First-principles data

2H-aluminum nitride, lithium-sulfur pair (Li$_{Al}$–S$_{N}$), charge +2, spin 3/2, about C3v symmetry, nucleus: N with 4 Al at 1.87 to 1.90 Å, 2.91 Å from the atom with the most spin, mean of 6 alike by HSE06 (remark: the ground state is unsure) → isotropic ¹⁴N hyperfine coupling a 0.78 MHz, axial ¹⁴N hyperfine coupling b (A∥ = a + 2b) 0.72 MHz, quadrupole coupling eQVzz/h of ¹⁴N 0.10 MHz, net spin on the atom (in its Voronoi cell) 0.036 electrons, net s spin on the atom (in its PAW sphere) 0.001 electrons, net p spin on the atom (in its PAW sphere) 0.027 electrons
Mn cluster with 3 atoms on Al(111), lowest-lying isomer found, unreacted with the support by RPBE (remark: the same calculation in r2SCAN+rVV10 missed its lab check; rests on an intact structure that is metastable against reacting with the surface) → energy to detach one atom as an isolated adatom 0.90 eV
TiO$_2$(110) (rutile, clean surface), Si atom (in Cl3Si; bonded to 3 Cl, and to Ti of the surface) of the adsorbed product of the step Si2Cl6 → SiCl3* + SiCl3* (SiCl3 = trichlorosilyl), coverage = 0.87/nm2 by r2SCAN on r2SCAN+rVV10 geometries (remark: the product may have lower forms) → Bader charge of Si (ground state) 1.75 e, Bader charge of Si (with the core hole, counting its charge) 1.39 e, adsorbate's gain of Bader electrons with the core hole (which overstates the charge transfer) 0.38
InGaZnO4 in P2/m, Al on Zn's site next to a vacancy of In, with its cations ordered, on the In site with 6 O neighbours at a mean 2.19 Å, net spin 1 μB at charge -1 and 0 μB at charge -2 by HSE06 (remark: such values missed their lab check) → effective phonon energy (charge -1, along the -1/-2 configuration coordinate) 27 meV, relaxation energy (charge -2, from the geometry of charge -1) 1.22 eV, Huang Rhys factor (charge -2, from the geometry of charge -1) 33, effective phonon energy (charge -2, along the -1/-2 configuration coordinate) 33 meV